First-principles data

The Hf–N complex (Hf_In–N_O) in bixbyite In₂O₃ (Ia3̄) (ground-state structure at each charge state q) was studied in HSE06 (remark: the pair may not be bound; the supercell may bias an open shell's anisotropy; not checked against measurements), where its biaxial strain coefficient of the defect formation energy ((001) plane, tensile positive), lowest value over all orientations, charge state +1, Fermi energy at the valence-band edge equals -41 meV/%, its maximum dE_f/dε over defect orientations for biaxial tensile strain in the (001) plane, q = +1, EF at the VBM equals -5 meV/%, its dE_f/dε for uniaxial stress ∥ [110] (ε > 0 in tension, q = +1, EF = E_VBM, min. over orientations) equals -27 meV/% and its max ∂E_form/∂ε for [110] uniaxial stress, tension positive, maximum taken over orientations, charge state q = +1, εF = VBM equals 1 meV/%.
Within r2SCAN, one impact of a neutral 25 eV Ar atom on aminated monoclinic HfO2(001), with 3.8 bridging NH2 and 3.8 bridging OH per nm², after adding 3.8 HF per nm² (normal incidence, b(F) = 0.12 Å and b(Hf) = 1.94 Å, with F 0.3 Å above and Hf 0.8 Å below the top, Ts = 0 K, taken at maximum projectile force) (remark: not checked against measurements; one trajectory, not a mean) is found to have a potential energy relative to the slab at rest and the projectile at infinity of 9.20 eV.
Within r2SCAN + one-dimensional multiphonon theory with HSE06 coupling, a Ti-on-Hf substitution (Ti_Hf) in ordered Hf₀.₅Zr₀.₅O₂ (Pc) (spin magnetic moments of 1 and 2 μB in charge states -1 and -2, respectively) (remark: such values missed their lab check badly, and real capture can be far faster) is found to have an electron capture cross section by direct multiphonon emission at 300 K for the defect in charge state -1 of 1.1e-17 cm².
Within ωB97M-V//ωB97X-D3(BJ), the gas-phase reaction Ta(CH₃)₃Cl₂ + HBr → Ta(CH₃)₂BrCl₂ + CH₄ (remark: this method missed its lab check on transition metals' reaction enthalpies) is found to have an enthalpy of reaction at 298 K of -149.5 kJ/mol, a Gibbs free energy of reaction at 100 °C and 1 bar of -146.6 kJ/mol, a Gibbs free energy of reaction at 200 °C and 1 bar of -145.8 kJ/mol, a Gibbs free energy of reaction at 300 °C and 1 bar of -144.9 kJ/mol and a Gibbs free energy of reaction at 400 °C and 1 bar of -143.8 kJ/mol.
An O atom (bonded to 2 In and 2 Ga; 3.93 Å from the defect) at an O vacancy holding one H (charge +1; as H on metal; the missing O was bonded to 4 In; nearest metals In at 2.0 Å, In at 2.2 Å, In at 2.4 Å, In at 2.6 Å and In at 3.3 Å) in amorphous InGaO_x (In/Ga = 3/1) was studied in r2SCAN (remark: such values missed their lab check; a learned potential made the glass), where its ¹⁷O quadrupole coupling constant (C_Q) equals 3.33 MHz and its asymmetry parameter η of the electric field gradient tensor equals 0.47.
Within r2SCAN+rVV10, the etch step (*O)SiF3 + HF(g) + H2O(g) → *OH + H2O(g) + SiF4(g) (HF breaking the last Si-O back bond, with H2O as the proton's relay; once the site has reacted with 2 HF) on amorphous SiO2 with 4.1 F per nm² (at the Si that starts bonded to F at 1.56, F at 1.57, F at 1.57 and O at 1.60 Å, whose 1.60 Å bond breaks, 1.45 nm² cell) (remark: one patch of a glass that a learned potential made; one site of one small amorphous model; the surface is metastable, as it has a lower form) is found to have a zero-point energy correction to the co-adsorption energy of the two reactant molecules of 0.19 eV and a zero-point contribution to ΔE_rxn from separated reactants to separated products of 0.07 eV.
Within HSE06, Si dangling-bond defect of the Si_2O≡Si type near the interface of HfO₂ on Si(001) (0.4 Å into the Si from interface 1, the upper (001) face of Si against HfO2, total charge +1, reaction: Si-H → bare Si + H in a nearby bond) (remark: one path at one site in one model; this method missed its lab check) is found to have an ETS relative to neutral passivated site + hole at Si VBM of 2.50 eV and a relative energy of the final state, referenced to the neutral passivated site and a Si VBM hole of 1.60 eV.
the reaction MoO2(acac)2* → MoO2(CH3C(O)CC(CH3)O)(acac)* + H* on Mo(110) precovered with 1.1 acac per nm² (1.75 nm² cell, acac: acetylacetonate) was studied in harmonic transition-state theory on rev-vdW-DF2 (remark: this method missed its lab check on clean surfaces' barriers; the barrier may be far too high, as the path may not begin at the reactant's lowest pose; the search may have missed a lower arrangement of the layer; may be too fast, as any rise to the separated fragments isn't counted), where its common logarithm of the reaction probability per surface collision from the gas phase at 300 °C, layer blocking not included equals 0.0.
An In atom (bonded to 6 O; 2.86 Å from the defect) at interstitial H (charge +1; as a hydroxyl; nearest metals Zn at 2.3 Å, Ga at 2.6 Å, Ga at 2.7 Å, In at 2.9 Å and Zn at 2.9 Å) in amorphous In-Ga-Zn-O (In:Ga:Zn = 1:1:4) was studied in HSE06 on r2SCAN geometries (remark: such values missed their lab check, which had only other elements; a learned potential made the glass), where its indium-115 quadrupolar coupling C_Q equals 73 MHz.
Hf on Si's site next to O on N's site in beta-Si3N4 (P63/m) (charge 0, spin 1/2, on the N site with 3 Si at a mean 1.73 Å, about Cs symmetry, nucleus: O with 2 Si at 1.70 Å and 1 Hf at 2.08 Å, part of the defect, 2.08 Å from the atom with the most spin) was studied in r2SCAN on HSE06 geometries (remark: this charge is never the stable one), where its ¹⁷O nuclear quadrupole coupling e²Qq/h equals -5.00 MHz and its ∫(ρ↑ − ρ↓) dV over the atom's Voronoi cell equals 0.031 electrons.
Within r2SCAN, an O atom (bonded to 2 In and 2 Zn; 3.69 Å from the defect) at interstitial H (charge +1; as a hydroxyl; nearest metals Zn at 2.4 Å, Ga at 2.4 Å, In at 2.4 Å, Zn at 2.6 Å and In at 2.7 Å) in amorphous In-Ga-Zn-O (In:Ga:Zn = 2:1:3) (remark: such values missed their lab check; a learned potential made the glass; includes a lasting rearrangement of the glass) is found to have a ¹⁷O quadrupole coupling constant (C_Q) of -2.68 MHz and an asymmetry parameter η of the electric field gradient tensor of 0.76.
A Ga atom (neighbours O at 1.83, 1.89, 1.97, 1.99 and 2.02 Å; nearest metal Ga at 2.81 Å; 6.76 Å from the defect) at an O vacancy holding one H (charge 0; as H on metal; the missing O was bonded to 2 Ga and 1 Zn; nearest metals Zn at 1.8 Å, Ga at 2.0 Å, Ga at 2.8 Å, Ga at 3.7 Å and Ga at 4.0 Å) in amorphous InGaZnO₄ with a low mass density of 5.24 g cm⁻³ was studied in r2SCAN (remark: a learned potential made the glass; this form is never the stable one in HSE06), where its s-channel spin population in the atom's projector augmented-wave sphere equals 0.003 electrons, its p-orbital spin population in the atom's PAW sphere equals 0.001 electrons and its local d spin magnetization in the PAW sphere equals 0.001 electrons.